Calculated properties

At the r²SCAN on HSE06 geometries level, a pair made of a Ti substitutional on Al and a Hf substitutional on Al in wurtzite AlN [P63mc, hexagonal] (charge 0, spin 1, about C1 symmetry, nucleus: N with 2 Al at 1.82 to 1.85 Å, 1 Hf at 2.02 Å and 1 Ti at 2.02 Å, 2.02 Å from the atom with the most spin) (remark: in a test radical the isotropic part was over 25% off the all-electron value) shows an isotropic part of the nitrogen-14 hyperfine tensor of -0.33 MHz and a nitrogen-14 anisotropic hyperfine parameter (A∥ − a)/2 of -1.02 MHz. At the B3LYP-D4/C-PCM level, the first transition state in the aqueous cleavage of the Si-O bond of Si(NH2)2(OH)-OSiH3 (a cluster model of silicon oxynitride) by H2F3⁻ (3 further explicit waters, etchant at 1 mol/L, associative path; at this point: Si-F forms) shows an internuclear distance of the scissile Si–O bond to the leaving group of 1.643 Å, an abs(ν_imag) of 122 1/cm, an incipient Si–F bond length of 2.410 Å and a bond angle between the attacking and departing groups of 177 deg.